{"compound": "Cr2LaSi2C", "space_group": "#123", "system": "under uniaxial strain of +1% in the [001] direction, other dimensions fixed", "method": "DFT-HSE06", "calculated band-gap energy [eV]": 0.00}
{"compound": "Lu4PbBaO8", "space_group": "#38", "system": "+3% (001) biaxial strain", "method": "CHGNet 0.3.0 (machine-learned potential)", "average volume per atom [Å3/atom]": 15.4}
{"compound": "Al2CaC2", "space_group": "#164", "method": "DFT-r2SCAN", "reciprocal of the direction-averaged inverse hole effective mass [m0]": 0.476, "shear modulus (VRH average) [GPa]": 117.5, "modulus of elasticity (Hill average) [GPa]": 272.1, "elastic stiffness constant C11 [GPa]": 315.8, "elastic stiffness constant C12 [GPa]": 58.12}
{"compound": "In2GaAsBi2", "space_group": "#119", "method": "DFT-PBEsol", "average volume per atom [Å3/atom]": 32.5}